Simulation summary

According to DFT-LDA, NaSnF2Br (P21/m, monoclinic) (cell parameters taken from NaSnF2Cl) has an orientationally averaged effective hole mass (harmonic average) of 1.253 m_e.
At the WC level, MgHgGe2P4 (I-4, tetragonal) (uniaxial strain ∥ [001]: +2.4%, transverse dimensions constant) shows an orientationally averaged effective hole mass (harmonic average) of 0.280 m_e.
According to OFR2, SnSc2Se4 (R-3m) has an orientationally averaged effective hole mass (harmonic average) of 0.661 m_e.
At the DFT (r2SCAN) level, wurtzite ZnTe (P63mc, hexagonal) (uniaxial [11-20] strain of +1%) shows an orientationally averaged effective hole mass (harmonic average) of 0.298 m_e, a strain-induced change in total energy of 0.565 meV per atom and a uniaxial tensile stress (negative in compression) of 0.670 GPa. Measurements on unstrained ZnTe (phase not stated) find a hole mass of 0.6 m_e (300 K, zincblende and wurtzite not distinguished).
At the DFT (PBEsol) level, Ba3HfTiMnO9 (P3m1, trigonal) shows an orientationally averaged effective hole mass (harmonic average) of 2.409 m_e and a largest local magnetic moment (spin contribution) of 2.633 μ_B.
At the SCAN+rVV10 level, ScBiS3 (R3c, rhombohedral) (+1% (0001) biaxial strain) shows an orientationally averaged effective hole mass (harmonic average) of 1.006 m_e.
According to DFT (PBEsol), Pb3Mg2S5 (C2/m) has an orientationally averaged effective hole mass (harmonic average) of 0.241 m_e.
At the DFT (r2SCAN) level, LaSiNbO6 (P-31c, trigonal) (remark: doubtful) shows an orientationally averaged effective hole mass (harmonic average) of 1.191 m_e.
According to mTASK, CsCuBr2 (P4/nmm, tetragonal) (remark: doubtful) has an orientationally averaged effective hole mass (harmonic average) of 1.651 m_e.
According to DFT (r2SCAN), K2GaH5 (P4/mmm, tetragonal) has an orientationally averaged effective hole mass (harmonic average) of 0.740 m_e, a Voigt–Reuss–Hill shear modulus of 15.44 GPa, a Young's modulus E in the Hill approximation of 37.54 GPa, a C11 of 45.29 GPa and a C12 of 0.44 GPa.
At the rev-vdW-DF2 level, Hf2Sn3S4Se6 (P3m1) (+1.5% biaxial strain in the (0001) plane, other dimensions held) shows an orientationally averaged effective hole mass (harmonic average) of 0.287 m_e, a strain-induced change in total energy of 4.581 meV per atom and an average of the two in-plane principal stresses (tension taken as positive) of 2.017 GPa.
At the DFT (r2SCAN) level, BaCaMo2O8 (I-4, tetragonal) (remark: doubtful) shows an orientationally averaged effective hole mass (harmonic average) of 2.553 m_e.
At the rVV10 level, C8H8BrNO2 (P21, monoclinic) (applied [100]–[010] shear of +6.75%) (remark: doubtful: the cell isn't fully relaxed) shows an orientationally averaged effective hole mass (harmonic average) of 8.352 m_e, a strain-induced change in total energy of 0.858 meV per atom and a shear stress of 0.405 GPa.
At the GLLB-SC level, 3C-SiC (-1% (111) biaxial strain) shows an orientationally averaged effective hole mass (harmonic average) of 0.526 m_e. Experiment gives unstrained SiC (3C, F-43m) a hole mass of 0.45 m_e.
At the DFT (r2SCAN) level, Li3NbS2Se2 (Cmm2, orthorhombic) (+1.6% (100) biaxial strain) (remark: doubtful) shows an orientationally averaged effective hole mass (harmonic average) of 1.899 m_e.
At the DFT (PBEsol) level, Cs2CuAuCl6 (I4/mmm) shows an orientationally averaged effective hole mass (harmonic average) of 0.270 m_e, a Voigt–Reuss–Hill shear modulus of 9.72 GPa, a Young's modulus E in the Hill approximation of 24.84 GPa, a C11 of 37.83 GPa, a C12 of 14.91 GPa and a C13 of 7.63 GPa.
According to r2SCAN+rVV10, HfPt2Se5Te (Cm, monoclinic) has an orientationally averaged effective hole mass (harmonic average) of 0.706 m_e.
According to r2SCAN+rVV10, C18H18Cl2N2O2 (P-1, triclinic) (-3% (010) biaxial strain) has an orientationally averaged effective hole mass (harmonic average) of 2.946 m_e, a strain-induced change in total energy of 1.259 meV per atom and an average of the two in-plane principal stresses (tension taken as positive) of -0.791 GPa.
According to DFT (PBEsol), FrNa2Ag3Sb2 (R-3m, rhombohedral) has an orientationally averaged effective hole mass (harmonic average) of 0.154 m_e, a Voigt–Reuss–Hill shear modulus of 9.15 GPa, a Young's modulus E in the Hill approximation of 22.63 GPa, a C11 of 46.84 GPa and a C12 of 19.82 GPa.
At the DFT (PBEsol) level, AgAuSnO2 (C2/c) shows an orientationally averaged effective hole mass (harmonic average) of 0.401 m_e.
At the DFT-LDA level, InGa4AlN6 (P3) shows an orientationally averaged effective hole mass (harmonic average) of 0.446 m_e.
At the DFT (PBEsol) level, Pb2ZrO2Se2 (I4/mmm, tetragonal) shows an orientationally averaged effective hole mass (harmonic average) of 0.260 m_e, a Voigt–Reuss–Hill shear modulus of 47.50 GPa, a Young's modulus E in the Hill approximation of 121.2 GPa, a C11 of 211.0 GPa and a C12 of 90.96 GPa.
According to HISS, C13H16Ru (P212121, orthorhombic) (remark: doubtful) has an orientationally averaged effective hole mass (harmonic average) of 8.851 m_e.
According to LDA+U, Sr2ZrHfO6 (Fm-3m, cubic) (cell parameters taken from Sr2ZrTiO6) (remark: doubtful) has an orientationally averaged effective hole mass (harmonic average) of 1.148 m_e.